When a sheet of HfPtS2Se2 (+3.2% biaxial strain in its plane) is calculated with SevenNet-0 (machine-learned potential), the energy relative to the unstrained structure is 11.59 meV per atom and the average in-plane stress σ_2D (+ tensile, − compressive) is 1.521 N/m.